## adsorbate-free Ir(111), band of the rock of CH3 bonded to N (the 3rd highest in wavenumber of 3 such; one mode per cell) at the reacting site after the step SiMe3* → SiMe2* + Me* (earlier: SiMe3(NMe2) dissociates at its bond to NMe2), supercell cross-section 1.0 nm²
rev-vdW-DF2 results
remark: not checked against measurements; the product may have lower forms
integrated IR absorption intensity per cell, polarised along the surface normal: 0.0 km/mol

## amorphous In-Ga oxide (In:Ga = 3:1), O atom (neighbours In at 2.10 Å (which has 5 O), In at 2.13 Å (4 O), In at 2.19 Å (6 O), In at 2.27 Å (7 O); 2.68 Å from the defect) at an O vacancy holding one H (charge +1; as H on metal; the missing O was bonded to 4 In; nearest metals In at 1.9 Å, In at 2.3 Å, In at 2.6 Å, In at 2.8 Å and In at 3.3 Å)
r2SCAN meta-GGA results
remark: not checked against measurements; a learned potential made the glass; without the cell's charged background, about 0.2 eV higher per unit of positive charge; with the core hole its sign may differ
initial-state O 1s core-level shift (CLS) from the mean O binding energy in the defect-free film: 0.71 eV
initial-state contribution to the O 1s binding energy shift, referenced to the same atom with no defect present: 0.35 eV

## hafnium(IV) silicate (space group I41/amd), Co-on-Hf substitution, charge -2, spin 3/2, about Cs symmetry, nucleus: O with 1 Si at 1.61 Å, 1 Co at 2.15 Å and 1 Hf at 2.16 Å, 2.15 Å from the atom with the most spin, mean of 2 alike
r2SCAN on HSE06 geometries results
Voronoi atomic spin population ρ: 0.031 electrons

## C on O's site with added H near the interface of amorphous Al2O3 on amorphous InGa3Zn2O8, 1.8 Å into the amorphous InGa3Zn2O8 from interface 1
HSE06 hybrid DFT results
remark: one site in one model; a metastable level; the glass itself may hold the carrier; the passivant doesn't stay bonded at the defect; includes a wider rearrangement of the stack; an unsure charge correction; its depth differs with its charge; this method missed its lab check
trap energy ET − EV for the +4/+3 transition, with respect to the a-InGa3Zn2O8 valence band: 2.19 eV

## 4H-SiC (space group P63mc), Be on Si's site next to F on C's site, 4H polytype, charge 0, spin 1/2, on the hexagonal site of Si and the quasi-cubic site of C, about C1 symmetry, nucleus: Si with 4 C at 1.87 to 1.89 Å, 2.92 Å from the atom with the most spin
PBEsol on HSE06 geometries results
remark: this charge is never the stable one; the isotropic part lacks core polarization
isotropic part of the ²⁹Si hyperfine tensor: -42.1 MHz
b(²⁹Si) (A∥ = a + 2b): -1.66 MHz

## reaction Rh(CH2CHCH2)(CO)2* → Rh(CO)2* + CH2CHCH2* on Al/Rh-terminated RhAl(110) precovered with 2.0 CH2CHCH2 per nm², cell cross-section 1.01 nm^2
harmonic transition-state theory on RPBE//rev-vdW-DF2 results
remark: the saddle has no imaginary mode on a rigid slab; the saddle is mainly another motion than the bond's breaking; may be too fast, as any rise to the separated fragments isn't counted
log10 of the forward rate constant in s⁻¹ at 200 °C: 3.9
log10 of the forward rate constant in s⁻¹ at 300 °C: 5.6
log10 of the forward rate constant in s⁻¹ at 400 °C: 6.7
log10 of the reactive uptake coefficient at 300 °C, excluding site blocking by the layer: -8.4

## adsorbate-free Ti(0001), O atom (in C3H7O; bonded to C, and to 3 Ti of the surface) of reacted iPrOH (split into C3H7O (on Ti) and H (on Ti)), adsorbed at an areal density of 0.84/nm²
PBEsol ΔSCF on r2SCAN+rVV10 geometries results
remark: its lab check passed, but had no case like this; other products may be lower
O 1s BE (vs. EF, one-point calibration to experiment): 532.35 eV

## the reaction Ru(dmbd)(CO)3* → Ru(CH3C(CH2)C(CH2)CH2)(CO)3* + H* on Al-terminated RuAl(100) precovered with 14.9 Al per nm², 1.61 nm² cell, dmbd: 2,3-dimethylbutadiene
harmonic transition-state theory on optB88-vdW//rev-vdW-DF2 results
remark: the same calculation in rev-vdW-DF2 missed its lab check on clean surfaces' barriers; the barrier may be far too high, as the path may not begin at the reactant's lowest pose; the layer is metastable; DFT didn't follow the whole path; may be too fast, as any rise to the separated fragments isn't counted
log10 of the reactive sticking coefficient at 300 °C: -0.1

## a-InGaZnO (In:Ga:Zn = 1:2:1), O atom (bonded to 2 Ga and 1 Zn; 3.28 Å from the defect) at an O vacancy holding one H (charge +1; as H on metal; the missing O was bonded to 2 Ga and 1 Zn; nearest metals Ga at 1.6 Å, Zn at 2.6 Å, Ga at 2.7 Å, Ga at 2.9 Å and Ga at 3.1 Å)
r2SCAN meta-GGA results
remark: such values missed their lab check; a learned potential made the glass
¹⁷O quadrupole coupling constant (C_Q): 5.58 MHz
asymmetry parameter η of the electric field gradient tensor: 0.51

## H-terminated Si0.5Ge0.5(100)-(2×1) (one H per dimer atom) after adsorption of 19.6 O atoms/nm², removal of one surface atom as GeO(g), 1.23 nm^2 surface supercell
RPBE//r2SCAN+rVV10 results
remark: not checked against measurements; a rebuilt layer, which a real surface needn't reach; an upper bound; one random arrangement of the alloy
removal energy of the most easily removed site found, with surface species providing any ligands: 3.60 eV

## CH3C(O)CHC(CH2)O elimination step Cu(CH3C(O)CHC(CH2)O)* ⟶ Cu* + CH3C(O)CHC(CH2)O* on an η2-CuAl(001) slab with mixed Al/Cu termination (lattice axes b < c < a)
rev-vdW-DF2 results
remark: this method puts whole depositions too far uphill
energy of reaction with all species adsorbed separately: -0.10 eV

## HfZrO4 (space group Pc), Mg on Hf's site next to Sr on Hf's site, polar orthorhombic phase, Hf and Zr in alternate (001) planes, charge -1, spin 1/2, about C1 symmetry, nucleus: Zr with 7 O at 2.04 to 2.50 Å, 3.46 Å from the atom with the most spin
HSE06 hybrid DFT results
remark: this charge is never the stable one; the isotropic part lacks core polarization
b(⁹¹Zr) (axial hf coupling, A∥ = a + 2b): -0.54 MHz

## reaction in water in which H2O2 oxidizes the Si–H bond of SiH(SiH3)2–H (a molecular model of silicon), 6 extra explicit H2O, [etchant] = 1 M, multistep oxidation pathway
ωB97M-V/SMD//B3LYP-D4 results
remark: this method missed its lab check
Gibbs free energy of the reactant complex relative to the separated reactants at 25 °C: 29.8 kJ mol⁻¹
Gibbs energy of activation Δ‡G for TS1 measured from the isolated reactants (formation of the Si-O bond, 25 °C): 107.4 kJ mol⁻¹
relative Gibbs energy of the intermediate adduct (25 °C, separated reactants taken as zero): 95.6 kJ mol⁻¹
Gibbs energy at 25 °C of the second activated complex (formation of H–O, scission of Si–H and O–O, transfer of hydrogen) taking the separated reactants as zero: 145.4 kJ mol⁻¹
Gibbs free energy change from the separated reactants to the product complex at 25 °C: -380.9 kJ mol⁻¹

## TiF4(ads) → TiF3(ads) + F(ads) on Al-terminated Al3Ti(110) at an F precoverage of 15.0 nm⁻², cell cross-section 1.4 nm^2
harmonic transition-state theory on optB88-vdW//rev-vdW-DF2 results
remark: the same calculation in rev-vdW-DF2 missed its lab check on clean surfaces' barriers; the surface itself rearranges; an adsorbed state may be short-lived; the layer has a lower arrangement that the search missed; the layer rearranges into a higher form than its reference, and a lower one may exist; may include a further rebuilding of the surface; a lower path, on which other bonds change too, may exist; only an estimate, as no saddle converged; may be too fast, as any rise to the separated fragments isn't counted
log10 of the forward rate constant in s⁻¹ at 200 °C: -13.1
log10 of the forward rate constant in s⁻¹ at 300 °C: -8.8
log10 of the forward rate constant in s⁻¹ at 400 °C: -5.7

## the aqueous cleavage of the Si-N bond of SiF3-NHSiF3 (a cluster model of silicon nitride) by HF2⁻, 3 further explicit waters, etchant at 1 mol/L, associative path
LC-ωPBE-D3(BJ)/SMD//B3LYP-D4 results
remark: this method missed its lab check
Gibbs free energy of the reactant complex relative to the separated reactants at 25 °C: 25.2 kJ mol⁻¹
Gibbs energy of activation Δ‡G for TS1 measured from the isolated reactants (formation of the Si-O bond, 25 °C): 28.8 kJ mol⁻¹
ΔG of the first intermediate (adduct) vs. separated reactants at 25 °C: -23.0 kJ mol⁻¹
ΔG(IM2) relative to isolated reactants (adduct, T = 25 °C): -24.1 kJ mol⁻¹
TS3 free energy relative to infinitely separated reactants (Si–F bond-forming step with 2 H transfers, T = 25 °C): 13.6 kJ mol⁻¹
relative Gibbs energy of intermediate 3 (adduct, 25 °C, separated reactants = 0): -23.6 kJ mol⁻¹

## otherwise clean GaN(10-10), reaction CH3* + H* → CH4(g) (recombinative desorption) at two bonded surface atoms (B-CH3 and N-H), 1.32 nm² cell
HSE06-D3(BJ)//r2SCAN+rVV10 results
remark: r2SCAN+rVV10 missed its lab check on barriers
activation energy: 2.19 eV
reverse barrier from the adsorbed products: 1.85 eV

## C-type yttrium sesquioxide, vanadium-on-Y substitution, 6-fold O-coordinated Y site, mean distance 2.28 Å, total magnetic moment 2 μB for q = 0 and 3 μB for q = -1
HISS results
remark: such barriers missed their lab check, and real ones can be far lower
classical electron-capture energy barrier from the crossing of the configuration-coordinate curves, initial charge 0: 0.05 eV
Marcus activation energy for electron capture by the defect in charge state 0: 0.04 eV

## diamond cubic elemental silicon, F–S complex (F_i–S_Si), charge 0, spin 1/2, about Cs symmetry, nucleus: Si with 1 S at 2.31 Å and 3 Si at 2.33 to 2.36 Å, with the most spin, mean of 2 alike
PBEsol on HSE06 geometries results
remark: probably depends on the cell's size; sensitive to the k-mesh
Voronoi atomic spin population ρ: 0.053 electrons

## adlayer of NiCp on Al-terminated NiAl(100), cell cross-section 1.0 nm^2
RPBE//rev-vdW-DF2 results
remark: not checked against measurements
E_form per adsorbate (mean, 1.0 nm⁻², reference states Ni(s), CH4(g), H2(g)): 4.71 eV
E_form per adsorbate (mean, 2.0 nm⁻², reference states Ni(s), CH4(g), H2(g)): 4.89 eV
E_form per adsorbate (mean, 3.0 nm⁻², reference states Ni(s), CH4(g), H2(g)): 5.07 eV
E_form per adsorbate (mean, 4.0 nm⁻², reference states Ni(s), CH4(g), H2(g)): 5.80 eV

## the reaction Rh(MeCp)(chd)* → Rh(cyclo[CH2CHCHCHCHCH])(MeCp)* + H* on Rh(111) precovered with 7.6 O per nm², 1.57 nm² cell, chd: 1,3-cyclohexadiene
harmonic transition-state theory on rev-vdW-DF2 results
remark: this method missed its lab check on clean surfaces' barriers; the layer has a lower arrangement that the search missed; the layer rearranges into a higher form than its reference, and a lower one may exist; the search may have missed a lower arrangement of the layer; any barrier to entering the layer is left out; may be too fast, as any rise to the separated fragments isn't counted
log10 of the reactive uptake coefficient at 300 °C, excluding site blocking by the layer: -0.1

## the reaction SiHN(C(CH3)(NCH(CH3)2))(CH(CH3)2)* → SiN(C(CH3)(NCH(CH3)2))(CH(CH3)2)* + H* on Ni/Si-terminated NiSi(010) (axes b < a < c)
optB88-vdW//rev-vdW-DF2 results
remark: the same calculation in rev-vdW-DF2 missed its lab check
transition-state energy relative to the adsorbed reactant: 0.63 eV

## an N vacancy with added H near the interface of Al2O3 on GaN(0001), 1.5 Å into the GaN from interface 1, the Ga face, (0001), of GaN against Al2O3
HSE06 hybrid DFT results
remark: one site in one model; this method missed its lab check
isotropic hyperfine coupling constant A_iso of the 69Ga nucleus with the most spin density, charge state +1: 1001.2 MHz

## bare InP(110) surface, etch step (*Cl)(*PCl)InCl2 → the surface without it + InCl3(g) (InCl3 leaving; once the site has reacted with 3 Cl2), 1.47 nm^2 surface supercell
rev-vdW-DF2//r2SCAN+rVV10 results
remark: not checked against measurements
reaction energy to the separated products: 1.43 eV
product desorption energy: 1.43 eV

## rutile GeO2 (space group P42/mnm), N on O's site next to N on O's site, charge 0, spin 1, about C2h symmetry, nucleus: O with 3 Ge at 1.88 to 1.90 Å, 2.69 Å from the atom with the most spin, mean of 4 alike
r2SCAN on HSE06 geometries results
remark: in a test radical the isotropic part was over 25% off the all-electron value
isotropic part of the ¹⁷O hyperfine tensor: -1.00 MHz
electron–nuclear dipolar coupling constant T for ¹⁷O (A∥ = A_iso + 2T): -1.39 MHz